Calculated properties

PET-OMat-S (machine-learned potential) run on Pb3CdSn2Te4Se2 (space group #65) (remark: doubtful: the cell and its end members may not have kept one structure) finished: enthalpy of mixing ΔH_mix from the Cmmm end members Pb3CdSn2Te6 and Pb3CdSn2Se6 = 23.66 meV per atom
PET-OMat-S (machine-learned potential) run on MnVO4 (space group Cmmm) finished: bulk modulus K = 203 GPa
PBE+D3(BJ) run on KRb3F2Cl2 (space group #6) finished: average volume per atom = 31 Å^3/atom
r²SCAN run on GaAs (space group #166), (0001) slab, 13.3 Å film finished: E_vac − E_F = 4.1 eV; vs experimental value: GaAs (F-43m): work function = 4.7 eV (p-type)
PBE run on MnFe2Co (space group #44) finished: net magnetic moment μ = 2.0 μB per atom
PET-OMat-S (machine-learned potential) run on orthorhombic SnS (space group #62), (010) slab, 6.0 Å film finished: surface energy γ = 0.4 J/m^2
BLYP run on SnSeO4 (space group #62), Fe on the Sn site, 1 in 4 finished: calculated widest DOS gap near the Fermi level E_F = 1.058 eV, calculated energy separation between the highest filled and lowest empty states = 0.413 eV
PBEsol run on CuC2N2S2 (space group #2), freestanding sheet, 1 layer (remark: not the ground state; doubtful: the run may have ended in a false, metastable or unconverged electronic or spin state) finished: density of electronic states g(E) within roughly 0.2 eV on either side of the Fermi level = 0.430 states/eV per atom, spin polarization ratio near the Fermi energy = 3.77 %, highest spin moment of any atom = 0.150 μ_B
PW91 run on CdZnSe2 (space group #156), (11-20) slab, 8.3 Å film finished: E_vac − E_CBM = 4.0 eV
PBE run on MgZn3O4 (space group #8), (010) slab, 4.9 Å film finished: E_vac − E_CBM = 4.0 eV
r²SCAN run on Ag5In3 (space group #164), Pb on the Ag site (site 2 of 3), 1 in 20 finished: density of electronic states g(E) within roughly 0.4 eV on either side of the Fermi level = 0.335 states/eV per atom
PW91 run on Fe2CoNi (space group #123), Li on the Ni site, 12.5% Li finished: density of electronic states g(E) within roughly 0.4 eV on either side of the Fermi level = 0.925 states/eV per atom, spin polarization ratio near the Fermi energy = -67.65 %, total spin moment m_s of the cell = 61.43 μ_B, highest spin moment of any atom = 2.669 μ_B